| formula | theory | remark | one-step enthalpic barrier at 298 K [kJ/mol] |
|---|---|---|---|
| gas-phase reaction BiH2(OMe) → BiH3 + HCHO | r2SCAN-D4//PBE0-D3(BJ) | not checked against measurements | 201.9 |
| the gas-phase reaction Ag(OEt) → Ag(OH) + C2H4 | r2SCAN-D4//ωB97M-V | not checked against measurements; the program warned about an electronic state | 174.8 |